Compound	System	Method	Remark	Reactive adsorption energy from the gas (negative if exothermic) [eV]
H2S adsorbed on amorphous InGaZnO4 with 6.9 OH per nm²	coverage 0.86 per nm², reacted: split into SH (on Zn) and H (on O), 1 S-H bond opened	rev-vdW-DF2//r2SCAN+rVV10	not checked against measurements; one small patch, and a learned potential made the glass; the surface is metastable, as it has a lower form; other products may be lower	-1.07